Simulation summary

## SiGeP2O in P21
rSCAN results
remark: doubtful: it includes the strain energy of another functional's geometry
enthalpy of formation: -0.65 eV per atom

## GaAlN2 in P3m1, biaxially strained by +1.6% in the (0001) plane
PET-MAD-S 1.6+D3(BJ) (machine-learned potential) results
strain energy: 7.416 meV/atom
average in-plane stress (tensile positive): 6.706 GPa

## Bi3V3N8 in Pm, +1.2% uniaxial strain along [100]
PBE results
average volume per atom: 17.6 A^3/atom

## Pb2BeS2Se in P3m1
PBEsol results
enthalpy of formation: -0.41 eV per atom

## In2Ga2P3Sb in Amm2
PBE results
average volume per atom: 25.8 A^3/atom

## SrGeO3 in R32, at 10 GPa
rigid-ion Morse (force field) results
frequency of the lowest Γ-point optical mode (negative values denote imaginary frequencies): 59.47 cm⁻¹

## WMoN2 in P6_3/mmc
LDA results
electronic DOS in a window of about ±0.2 eV centered on the Fermi energy: 0.339 states/eV per atom

## CrMnSe2 in P-3m1
LDA results
remark: not the ground state; doubtful: the cell isn't fully relaxed
magnetic moment: 0.00 μB per atom

## ZrPt3Si3Ge in Pm, external pressure of 8 GPa
r2SCAN results
electronic DOS in a window of about ±0.2 eV centered on the Fermi energy: 0.372 states/eV per atom

## TiSiC2 in P6_3mc, uniaxial strain ε = -3% along [1-100]
PBE results
remark: without LO-TO splitting
highest phonon wavenumber at q = 0 (without LO–TO splitting): 788 cm⁻¹

## CdPbTe2 in P3m1
PBEsol results
enthalpy of formation: -0.22 eV per atom

## ThGa12 in Fm-3m
r²SCAN+SOC results
electronic DOS in a window of about ±0.4 eV centered on the Fermi energy: 0.345 states/eV per atom